Calculated properties

PBEsol gives YGeNO2 (space group I212121) a lowest optical phonon at the zone centre (negative if imaginary) of -45.73 cm⁻¹.

PBEsol gives Fe2 Pb3 Rh8 Sn1 Zn2 (space group I4/mmm, No. 139) (+1.6% uniaxial strain along [001]) a computed band gap of 0.0 eV.

vdW-DF2 gives Cd2GaBiO6 (space group R3) a volume of 14 Å³ per atom.

OFR2 predicts that Mg1 Sc2 Se6 Si1 (space group R3̄, No. 148) has an energy of formation of -1.2 eV per atom.

LDA (VWN) gives O3 Sb2 (space group P2₁/m, No. 11) (at 4 GPa) a mean electron mass of 0.64 electron masses.

HISS predicts that Pt3 Re1 Si4 Y2 (space group P4̄m2, No. 115) (+3% biaxial strain in the (001) plane) has a computed band gap of 0.0 eV.

HSE06 predicts that Cu3 Rh2 (space group R3̄m, No. 166) has a computed band gap of 0.0 eV.

r2SCAN+rVV10 gives Ba4Co2AuZn (space group P-6m2) (on the lattice of Ba4Rh2AuZn) (remark: doubtful: the cell isn't fully relaxed) a net moment of 0.3 μB per atom.

HSE06 gives Fe1 Ga1 Mo2 N1 (space group P4/mmm, No. 123) (on the lattice of Cr2FeGaN) a net moment of 0.3 μB per atom.

r2SCAN gives Co3 Sr1 (space group R3̄m, No. 166) a volume of 19 Å³ per atom.

r2SCAN predicts that Br2 Cl2 Mg1 Na2 (space group Cmmm, No. 65) has a lowest optical phonon at the zone centre (negative if imaginary) of 77.27 cm⁻¹.

MACE-MPA-0 (machine-learned potential) predicts that Al1 Ir1 Mg1 Zr1 (space group F4̄3m, No. 216) (remark: without LO-TO splitting) has a top optical phonon of 354 cm⁻¹.